DFT results

When the gas-phase reaction TiCl3(OPh) → TiCl3 + OPh is calculated with r2SCAN-D4//PBE0-D3(BJ) (remark: not checked against measurements), the BDE at 298 K is 332.2 kJ mol⁻¹.

We ran r2SCAN on r2SCAN+rVV10 geometries on an N atom (in C12H31N4W; bonded to 2 C and W) of reacted W(NtBu)2(NMe2)2 (turned into C12H31N4W (with H from the slab, on O)) on SiO₂(0001) (α-quartz, 9.7 geminal silanols/nm²) (coverage 0.70 per nm²) (remark: other products may be lower) and found that its Bader charge on N in the ground state is -1.24 e, its q_Bader(N) with the core hole (hole charge included) is -1.18 e and its core-hole-induced increase in the adsorbate's Bader electron count (overestimates CT) is 0.09.